decomposition of surface-bound Ta(C₂H₅)Br₄ to surface-bound TaBr₄ and C₂H₅ on aluminum-terminated Al₃Ta(110) | RPBE//rev-vdW-DF2 (remark: the barrier may be too low, as DFT didn't follow the whole path) | barrier height from the adsorbed reactant to the transition state: 0.32 eV
gas-phase reaction SiCl3N(CH3)2 → SiCl3NCH3 + CH3 | rev-vdW-DF2//PBE0-D3(BJ) | ΔH_rxn at 298 K: 354.3 kJ mol⁻¹
clean tungsten (110) surface, reaction Hf(OtBu)4 → Hf(OtBu)3* + OtBu* (Hf(OtBu)4 = tetrakis(tert-butoxo)hafnium) at a full inhibitor layer of ethanol (bound by EtOH → C2H5O* + ½ H2; 6.7 per nm²), at a gas pressure of 10 Pa, in a 1.48 nm² simulation cell | transition-state theory on rev-vdW-DF2//r2SCAN+rVV10 (remark: not checked against measurements; from a constrained structure, not a true saddle; with estimated vibrations) | base-10 logarithm of the unimolecular rate constant from the adsorbed state in s⁻¹ at 250 °C: -59.6
alpha-titanium aluminum carbide 312, at the r2SCAN equilibrium geometry | HSE06 + Boltzmann transport with a constant relaxation time (remark: the same calculation in r2SCAN missed its lab check on Hall coefficients for a constant mean free path; so anisotropic that a polycrystal's value can lie far from the mean) | ordinary RH (B ∥ a, B → 0, 295 K): 3.84 ×10⁻¹⁰ m³/C | low-field ordinary RH (295 K, H ∥ c): 1.10 ×10⁻¹⁰ m³/C | ordinary RH at 295 K (low-field limit, directional average, negative if electron-like): 2.93 ×10⁻¹⁰ m³/C
zinc-blende InP (F-43m), Al on In's site, neutral, 1e20 defects/cm³ | r2SCAN + T-matrix and Boltzmann transport (remark: this method missed its lab check) | lattice thermal conductivity at 300 K with defect scattering from the mass difference only: 35.5 W m-1 K-1 | phonon thermal conductivity at 300 K with defect-induced force-constant changes but no mass difference: 49.5 W m-1 K-1
CHCHC* on Mo(321) | optB88-vdW//rev-vdW-DF2 (remark: the same calculation in rev-vdW-DF2 missed its lab check) | formation energy relative to CH₄(g) and H₂(g): 1.94 eV
bare RuAl(110) surface, Al atom (bonded to H and N, and to 2 Ru of the surface) of intact adsorbed AlH3(NMe3), surface coverage 1.00 nm⁻² | r2SCAN on r2SCAN+rVV10 geometries (remark: partly dissociated, with a bond stretched by over 18%) | Bader effective charge of aluminum in the ground state: 2.14 e | Bader charge of Al with the core hole (hole charge included): 1.38 e | increase in the adsorbate's Bader electron population with the core hole (an overestimate of the charge transfer): 1.50
Al (Fm-3m), Mn-N pair (Mn on Al's site and interstitial N), 108-site supercell, 3.43 Å apart, sharing 2 host neighbours, N beside 4 Al | PBEsol on rescaled r2SCAN geometries (remark: not checked against measurements; takes r2SCAN's k-mesh correction, which is too large for this functional; may not be converged with the k-mesh) | pair binding energy (positive when binding is favorable): -0.077 eV
the gas-phase reaction SiH3OCH3 → SiHOCH3 + H2 | ωB97M-V//PBE0-D3(BJ) (remark: not checked against measurements) | ΔH_rxn at 298 K: 173.5 kJ mol⁻¹
polar Pca2₁ phase of Hf₀.₅Zr₀.₅O₂ with 3.12 cat.% Ge and 3.12 cat.% Ti, σ = 0, Hf₁₅Zr₁₅GeTiO₆₄ SQS (one configuration), monodomain, direction 1 = longest axis, direction 3 = +P defined from the fluorite structure | DFT (PBEsol) (remark: not checked against measurements) | stress-form piezoelectric constant (e33): -1.74 C/m² | stress-form piezoelectric constant (e31): -2.43 C/m² | stress-form piezoelectric constant (e32): -1.93 C/m² | stress-form piezoelectric constant (e15): -0.45 C/m² | stress-form piezoelectric constant (e24): 0.83 C/m²
gaseous StBu, name: tert-butanethiyl radical | ωB97M-V//ωB97X-D3(BJ) | S 3p component of the MO hosting the attached electron after geometry relaxation of the anion: 93 % | r_rms (added-electron orbital, anion at its optimized geometry): 1.5 Å
amorphous phase of HfO₂, reaction Hf-O + NH3 → Hf-NH2 + H-O of one molecule with one Hf-O bond, one typical reaction site, bond length 2.2 Å, first shell of the attacked Hf: 6 O, of the leaving O: 4 Hf at 99°, 102° and 105° to the bond | rev-vdW-DF2 on r2SCAN+rVV10 geometries (remark: not checked against measurements; a learned potential made the glass; other bonds change too; the search is unsure in glasses with a metal) | ΔE(free molecule + empty glass → pre-reaction complex): -0.37 eV